Calculated properties

| Formula | System | Theory | Remark | Result |
|---|---|---|---|---|
| GeH$_{4}$ adsorption on OH- and H-covered Si(100)-2×1, one OH and one H per dimer, all OH on the same side of the row | adsorbed without dissociation, 0.85/nm² | rev-vdW-DF2//r²SCAN+rVV10 | not checked against measurements | adsorption energy E$_{ads}$ (negative = exothermic) -0.23 eV |
| HiPr-amd adsorbed on Co(0001) | HiPr-amd: N,N'-diisopropylacetamidine | rev-vdW-DF2 | this method missed its lab check | E$_{ads}$ (negative if bound) -1.50 eV; E$_{f}$ [CH$_{4}$(g)/NH$_{3}$(g)/H$_{2}$(g) reference] 5.20 eV |
| trisilylamine adsorbed on α-cristobalite SiO2(101) with 4.9 single silanols per nm² | adsorbed without dissociation, 0.61/nm² | HSE06-D3//r²SCAN+rVV10 | the same calculation in r2SCAN+rVV10 missed its lab check | adsorption energy E$_{ads}$ (negative = exothermic) -0.61 eV |
| Pt(MeCp)Me3 adsorbed on a free sheet of graphene | adsorbed without dissociation, 0.77/nm² | RPBE-D3//r²SCAN+rVV10 | not checked against measurements | adsorption energy E$_{ads}$ (negative = exothermic) -0.56 eV |
| Zr(NEt2)4 adsorbed on bare Cu(111) | adsorbed without dissociation, 0.67/nm² | vdW-DF2 | the same calculation in r2SCAN+rVV10 missed its lab check | adsorption energy E$_{ads}$ (negative = exothermic) -1.05 eV |
| octafluorocyclobutane adsorbed on hydroxylated hexagonal La2O3(0001), with 10.0 OH per nm² | adsorbed without dissociation, 0.83/nm² | rev-vdW-DF2//r²SCAN+rVV10 | not checked against measurements; one of several forms of this termination; the surface is metastable, as it has a lower form; a bond of the surface opens | adsorption energy E$_{ads}$ (negative = exothermic) -0.35 eV |
| trisilylamine adsorbed on amorphous Al2O3 with 7.2 F per nm² | adsorbed without dissociation, 0.90/nm² | RPBE-D3//r²SCAN+rVV10 | not checked against measurements; one small patch, and a learned potential made the glass; the surface is metastable, as it has a lower form | adsorption energy E$_{ads}$ (negative = exothermic) -1.11 eV |
| amorphous Si$_{2}$N$_{2}$O surface (NH$_{2}$: 1.7 nm⁻², OH: 3.4 nm⁻², NH: 3.4 nm⁻²) with adsorbed CH$_{4}$ | adsorbed without dissociation, 0.85/nm² | HSE06-D3//r²SCAN+rVV10 | not checked against measurements; one small patch, and a learned potential made the glass; the surface is metastable, as it has a lower form | adsorption energy E$_{ads}$ (negative = exothermic) -0.23 eV |
| HCOOH/m-WO$_{3}$(001) (clean surface) | adsorbed without dissociation, 0.92/nm² | ωB97M-V//r²SCAN+rVV10 | - | adsorption energy E$_{ads}$ (negative = exothermic) -1.19 eV |
| SiF4 adsorbed on Ir(211) precovered with 16.4 Si per nm² | 1.09 nm² cell | rev-vdW-DF2 | this method missed its lab check on clean surfaces; the surface itself rearranges; the layer rearranges into a lower form than its reference; the layer is metastable | E$_{ads}$ (negative if bound) -0.50 eV; change in adsorption energy relative to the clean surface (positive = weaker binding) -0.26 eV |
| MoF$_{6}$ bound to the silicon-terminated (10-11) face of hexagonal-phase MoSi$_{2}$ | - | rev-vdW-DF2 | this method missed its lab check; the surface itself rearranges | E$_{ads}$ (negative if bound) -1.83 eV; formation energy relative to Mo(s), HF(g) and H$_{2}$(g) -3.26 eV |
| H2O2 adsorbed on β-Si3N4(0001) with 6.0 OH and 6.0 NH per nm² | coverage 0.67 per nm², intact | rev-vdW-DF2//r²SCAN+rVV10 | not checked against measurements; the surface is metastable, as it has a lower form | adsorption energy E$_{ads}$ (negative = exothermic) -0.62 eV |
| CH3C(CH3)O adsorbed on Al-terminated Al3Ti(110) | - | rev-vdW-DF2 | this method missed its lab check | E$_{ads}$ (negative if bound) -1.19 eV; E$_{f}$ [CH$_{4}$(g)/H$_{2}$O(g)/H$_{2}$(g) reference] 1.67 eV |
| BH$_{2}$OC(CH$_{3}$)(CHC(CH$_{3}$)(O)) adsorbed on the Mo (321) facet | - | r²SCAN+rVV10//rev-vdW-DF2 | the same calculation in rev-vdW-DF2 missed its lab check | E$_{ads}$ (negative if bound) -4.04 eV; ΔE$_{f}$ [BH$_{3}$(g)/H$_{2}$O(g)/CH$_{4}$(g)/H$_{2}$(g) reference] 0.22 eV |
| acetone adsorbed on 4H-SiC(0001), with one OH on each top Si atom | adsorbed without dissociation, 1.02/nm² | ωB97M-V//r²SCAN+rVV10 | not checked against measurements; an idealized termination | adsorption energy E$_{ads}$ (negative = exothermic) -0.46 eV |
| CH2CNH adsorbed on Al-terminated RuAl(100) | - | rev-vdW-DF2 | this method missed its lab check | E$_{ads}$ (negative if bound) -2.45 eV; E$_{f}$ [CH$_{4}$(g)/NH$_{3}$(g)/H$_{2}$(g) reference] 1.85 eV |
| HBr on AlN(0001) with 75% of top Al sites capped by NH$_{2}$ and 25% by NH$_{3}$ | adsorbed without dissociation, 1.00/nm² | r²SCAN+rVV10 | not checked against measurements; the slab has an unscreened polarization field; at best metastable, as a reacted form is lower in r2SCAN+rVV10 | adsorption energy E$_{ads}$ (negative = exothermic) -0.22 eV |
| adsorbed CH$_{3}$ on Ru(0001) with preadsorbed O at 13.8 atoms/nm² | surface cell area 1.02 nm² | r²SCAN+rVV10//rev-vdW-DF2 | the same calculation in rev-vdW-DF2 missed its lab check on clean surfaces | E$_{ads}$ (negative if bound) -1.05 eV; change in adsorption energy relative to the clean surface (positive = weaker binding) 1.42 eV |
| SiMe3(OH) adsorbed on hydroxylated monoclinic HfO2(-111), with 2.3 terminal OH and 2.3 bridging OH per nm² | adsorbed without dissociation, 0.76/nm² | RPBE-D3//r²SCAN+rVV10 | not checked against measurements | adsorption energy E$_{ads}$ (negative = exothermic) -1.32 eV |
| Si(OEt)4 adsorbed on bare NiSi(010), in the setting Pnma, whose b is the shortest axis | adsorbed without dissociation, 0.44/nm² | vdW-DF2 | not checked against measurements; the thin slab distorts; the surface is metastable, as it has a lower form | adsorption energy E$_{ads}$ (negative = exothermic) -0.72 eV |
| Sn(NMe2)4 adsorbed on Si0.5Ge0.5(100)-(2×1), with one Cl on each dimer atom | adsorbed without dissociation, 0.82/nm² | r²SCAN+rVV10 | not checked against measurements; the gap nearly closes, so it's sensitive to the cell and method; one random arrangement of the alloy | adsorption energy E$_{ads}$ (negative = exothermic) -0.60 eV |
| TiCl$_{4}$ on fluorinated anatase TiO$_{2}$(101), 5.2 terminal + 5.2 bridging F per nm² | adsorbed without dissociation, 0.86/nm² | RPA+rSE@PBEsol//r²SCAN+rVV10 | not checked against measurements | adsorption energy E$_{ads}$ (negative = exothermic) -0.42 eV |
| CH$_{3}$OH on W(110) | - | RPBE//rev-vdW-DF2 | the same calculation in rev-vdW-DF2 missed its lab check | E$_{ads}$ (negative if bound) -0.32 eV; E$_{f}$ [CH$_{4}$(g)/H$_{2}$O(g)/H$_{2}$(g) reference] 0.96 eV |
| AsH$_{3}$ adsorbed at the bare (111) facet of Cu$_{2}$O | adsorbed without dissociation, 0.81/nm² | ωB97M-V//r²SCAN+rVV10 | not checked against measurements; distant slab atoms move, so it may depend on the cell's size; the surface is metastable, as it has a lower form | adsorption energy E$_{ads}$ (negative = exothermic) -1.40 eV |